Within r²SCAN, intermetallic SrIr4In6 [I-42m] is found to have a density of states at the Fermi level with spin-orbit coupling of 0.74 per eV per atom.

intermetallic CuAu5In2 [Pbam] was studied in r²SCAN, where its density of states at the Fermi level with spin-orbit coupling equals 0.29 per eV per atom.

Within r2SCAN+rVV10, SrPtSb (strontium platinum antimonide) [P-6m2] is found to have a Pt 5d orbital occupancy per atom of 9.3, a barycentre of the filled part of the Pt 5d band referenced to the Fermi energy of -2.93 eV, a Sb 5s orbital occupancy per atom of 1.7, a barycentre of the filled part of the Sb 5s band referenced to the Fermi energy of -9.62 eV, a Sb 5p orbital occupancy per atom of 4.0 and a barycentre of the filled part of the Sb 5p band referenced to the Fermi energy of -2.84 eV.

K3Pb2NpSe6 (potassium lead neptunium selenide) [C2/m] was studied in r2SCAN+rVV10, where its Np 5f orbital occupancy per atom equals 3.9, its barycentre of the filled part of the Np 5f band referenced to the Fermi energy equals -0.85 eV, its Se 4p orbital occupancy per atom equals 4.7 and its barycentre of the filled part of the Se 4p band referenced to the Fermi energy equals -1.71 eV.

Within r²SCAN, intermetallic Ca6LaZn2 [C2/m] is found to have a Drude plasma frequency of 2.14 eV, a root-mean-square Fermi velocity of 2.65 ×10⁵ m/s, a λ × ρ0 of 30.9 ×10⁻¹⁶ Ω m², a smallest principal plasma frequency of 1.71 eV, a ħω_p (max) of 2.51 eV and a figure of merit ρλ along the optimal transport axis of 25.3 ×10⁻¹⁶ Ω m².

Within r²SCAN, intermetallic ScTiNi4Al2 [P4/mmm] is found to have a closest Ni–Al contact distance of 2.51 Å, a closest Ti–Ni contact distance of 2.51 Å and a closest Sc–Ni contact distance of 2.63 Å.

intermetallic CaY2Ag3 [P-3m1] was studied in r²SCAN, where its ⟨q_Bader⟩(Ca) equals 1.33 e, its ⟨q_Bader⟩(Y) equals 1.59 e and its ⟨q_Bader⟩(Ag) equals -1.50 e.

intermetallic HfTi3Nb [P-1] was studied in r²SCAN, where its atomic volume equals 18.5 Å³/atom.

Within r2SCAN+rVV10, YScTe2 (yttrium scandium telluride) [R-3m] is found to have a density of states at the Fermi level with spin-orbit coupling of 0.66 per eV per atom.

Within r²SCAN, Ca2RhIr3As4 (calcium rhodium iridium arsenide) [P-4m2] is found to have an Im ε_inter at ħω = 3 eV of 8.2 and an Im ε_inter at ħω = 5 eV of 6.7.

AgTaWO6 [P-31c] was studied in r²SCAN, where its electric field gradient (EFG) Vzz at tungsten nuclei equals 1.20 ×10²¹ V/m², its quadrupole asymmetry parameter for tungsten equals 0.00, its electric field gradient (EFG) Vzz at oxygen nuclei equals 2.02 ×10²¹ V/m², its quadrupole asymmetry parameter for oxygen equals 0.22, its O NQCC (absolute value) equals 1.25 MHz and its maximum oxygen nuclear quadrupole resonance (NQR) frequency equals 0.371 MHz.

Within r2SCAN+U, SrMoF5 (strontium molybdenum fluoride) [C2/c] is found to have an energy above the convex hull of 51 meV/atom and a crystal density of 4.27 g/cc.

Within r²SCAN, CsInO2 (cesium indium oxide) [Pna21] is found to have an atomic volume of 21.4 Å³/atom.

Au3GeSb [C2/m] was studied in r²SCAN, where its volume-normalized absorption cross section of a small nanosphere in water (400–700 nm) equals 14 μm²/μm³ and its volume-normalized absorption cross section of a small nanosphere in water (700–1350 nm) equals 3.9 μm²/μm³.

CuMn2Ti3(PO4)6 [P1] was studied in r2SCAN+U, where its electron DOS mass mde equals 7.4 m0, its 300 K effective density of conduction-band states NC equals 5.1e+20 cm^-3, its separation between the lowest conduction band and the next one of the same spin equals 0.44 eV, its energy of the opposite-spin conduction band minimum above the CBM equals 0.48 eV, its hole effective mass equals 49 m0 and its hole DOS mass mdh equals 11 m0.

Within r²SCAN, intermetallic Ca2Pd3CuSn4 [P-4m2] is found to have a L* (CIELAB colour) of 83, a CIELAB a* of -2, a CIELAB b* of 21 and a C*ab of 21.

SrMgZnSi2 (strontium magnesium zinc silicide) [I-4m2] was studied in r²SCAN, where its incompressibility equals 62 GPa.

Within r2SCAN shifted to the HSE06 gap, double perovskite Sr2CuWO6 is found to have a refractive index perpendicular to the c axis at 589 nm of 2.22 and a refractive index n in the crystallographic c direction at λ = 589 nm of 2.02.

WO(PO4) [Fddd] was studied in r2SCAN+U, where its E_f equals -2.25 eV atom⁻¹.

CaMg5Cl12 (calcium magnesium chloride) [C2/m] was studied in r2SCAN+rVV10, where its Cl 3p orbital occupancy per atom equals 5.7 and its band center ε_3p − E_VBM of occupied Cl states equals -1.48 eV.

HfAl7 [Fm-3m] was studied in r²SCAN, where its nearest-neighbour Al–Al distance equals 2.86 Å and its closest Hf–Al contact distance equals 2.86 Å.

Within r2SCAN + SOC, Ba4TiAs4 (barium titanium arsenide) [P42/nmc] is found to have a spin splitting ΔEVB of 0.00 meV, a spin-splitting coefficient αVB of 0.00 eV Å, a spin-splitting energy ΔE (CB) of 0.00 meV and a conduction-band spin-splitting coefficient α of 0.00 eV Å.

C14 HfFe2 [P63/mmc] was studied in r²SCAN, where its electric field gradient (EFG) Vzz at hafnium nuclei equals -0.26 ×10²¹ V/m², its quadrupole asymmetry parameter for hafnium equals 0.00, its Hf NQCC (absolute value) equals 20.9 MHz and its maximum hafnium nuclear quadrupole resonance (NQR) frequency equals 4.48 MHz.

Hf7P4 [C2/m] was studied in r²SCAN, where its elastic stiffness C44 equals 119 GPa, its elastic stiffness C55 equals 91.5 GPa, its elastic stiffness C66 equals 112 GPa, its elastic stiffness C15 equals -6.0 GPa, its elastic stiffness C25 equals 6.9 GPa and its elastic stiffness C35 equals -1.5 GPa.